DFT results

Formula; Symmetry; Case; Method; Remark; Result
Mg2SiO4 (magnesium orthosilicate); No. 164; uniaxial strain ε = +2.4% along [1-100]; SevenNet-l3i5 (machine-learned potential); -; "E(ε) − E(0) 2.105 meV atom⁻¹; uniaxial stress (tension positive) 2.494 GPa"
In2O3 (indium oxide); No. 60; uniaxial strain ε = -1.5% along [010]; CHGNet 0.3.0 (machine-learned potential); -; "E(ε) − E(0) 1.240 meV atom⁻¹; uniaxial stress (tension positive) -1.987 GPa"
NaAlSe2; No. 15; (001) plane strained biaxially by -0.8%; LDA; doubtful: it relaxed to a cell whose proportions differ from the given one's by over 8%; "E(ε) − E(0) 0.400 meV atom⁻¹; ⟨σ∥⟩ (tension positive) -0.352 GPa"
C15 NbCo2; -; (001) plane strained biaxially by +3%; MACE-MPA-0 (machine-learned potential); -; "E(ε) − E(0) 18.14 meV atom⁻¹; ⟨σ∥⟩ (tension positive) 7.450 GPa"
MoN (molybdenum mononitride); No. 194; uniaxial strain ε = -0.75% along [0001]; PET-MAD-S 1.6 (machine-learned potential); -; "E(ε) − E(0) 0.834 meV atom⁻¹; uniaxial stress (tension positive) -3.398 GPa"
cinnabar-type mercuric oxide; -; uniaxial strain ε = +2.4% along [0001]; r2SCAN+D4; -; "E(ε) − E(0) 1.527 meV atom⁻¹; uniaxial stress (tension positive) 1.277 GPa"
Cd3HgSTe3; No. 156; ε = -1.5% along [11-20], all other strain components zero; LDA; -; "E(ε) − E(0) 1.627 meV atom⁻¹; uniaxial stress (tension positive) -1.026 GPa"
Mg2CdO3; No. 164; (10-10) plane strained biaxially by +0.8%; LDA; -; "E(ε) − E(0) 1.370 meV atom⁻¹; ⟨σ∥⟩ (tension positive) 2.619 GPa"